First-principles data

Within PET-OMAD-S (machine-learned potential), Au2In3Sb in #160 is found to have an atomic volume of 23.9 Å^3/atom.